Computed values

intermetallic NbVRh₆ (P4/mmm); DFT-r2SCAN; Nb-4d N(EF) per eV per Nb atom 0.26; V-3d N(EF) per eV per V atom 0.47; Rh-4d N(EF) per eV per Rh atom 0.49
lithium neptunium hafnium oxide Li₂NpHfO₆ (P2₁/c); r²SCAN shifted to the HSE06 gap; threshold energy for direct absorption of 1 per micrometer 4.61 eV; computed excess of the optical onset over the energy gap 0.67 eV; threshold energy for direct absorption of 10 per micrometer 4.80 eV; α_direct at λ = 589 nm 0.00 per μm; photovoltaic efficiency limit of a 0.5 μm film from direct optical transitions 0.0 %
CaNiIO6 (P312); DFT-r2SCAN; EFG Vzz (Ca) -2.16 ×10²¹ V/m²; EFG asymmetry parameter η at the Ca site 0.17; Ca quadrupolar coupling magnitude 2.13 MHz; highest-frequency Ca NQR line 0.454 MHz; EFG Vzz (Ni) -9.07 ×10²¹ V/m²; EFG asymmetry parameter η at the Ni site 0.89
platinum boride Pt₂B (Fddd); DFT-r2SCAN (remark: metallic, and in good metals electrons carry most of the heat); ratio of bulk to shear moduli (K/G) 4.48; vl 4.33 km s⁻¹; transverse sound velocity 1.80 km s⁻¹; average elastic wave velocity vm 2.03 km s⁻¹; TD 257 K; amorphous limit of the lattice thermal conductivity 0.79 W/(m K)
Y₂WO₄(TeO₃)₂ (C2/c); DFT-r2SCAN; energy above the convex hull 0.0 meV per atom; cohesion energy 5.72 eV/atom; D_calc 6.47 g/cm³; formation enthalpy with spin-orbit coupling -2.430 eV/atom
rubidium lithium gallium hydride RbLiGa₂H₈ (R3̄); DFT-HSE06; computed minimum vertical gap between the valence and conduction bands 6.45 eV; computed band-gap energy (incl. SOC) 6.19 eV
Ag₃FeCl₂F₆ (C2/m); r²SCAN+U; free-carrier plasma frequency 0.66 eV; root-mean-square Fermi velocity 1.23 ×10⁵ m/s; product of resistivity and mean free path 151 ×10⁻¹⁶ Ω m²; min. plasma freq. 0.50 eV; max. plasma freq. 0.89 eV; resistivity–mean free path product along the best axis 90.7 ×10⁻¹⁶ Ω m²
intermetallic MnPdCu₆ (P6̄m2); DFT-r2SCAN; magnetization M 0.54 μB per atom
francium palladium oxide FrPd₂O₃ (R3̄m); DFT-r2SCAN; first-neighbor distance r(Pd–O) 2.04 Å; first-neighbor distance r(Fr–O) 2.98 Å
La₄CSb₂ (I4/mmm); r²SCAN+rVV10; N(EF) 0.81 per eV per atom
Cd2TcI8 (C2/m); r²SCAN+rVV10; energy above the convex hull 75 meV per atom; cohesion energy 2.31 eV/atom; D_calc 5.19 g/cm³; formation enthalpy with spin-orbit coupling -0.399 eV/atom
Sr2Pd2Sn (Fdd2); DFT-r2SCAN; free-carrier plasma frequency 0.95 eV; root-mean-square Fermi velocity 3.47 ×10⁵ m/s; product of resistivity and mean free path 209 ×10⁻¹⁶ Ω m²; min. plasma freq. 0.76 eV; max. plasma freq. 1.24 eV; resistivity–mean free path product along the best axis 146 ×10⁻¹⁶ Ω m²